First-principles data

According to PBE+U, EuCo<sub>12</sub>C<sub>6</sub> (R-3m, rhombohedral) has a largest atomic spin magnetic moment of 6.700 μ_B.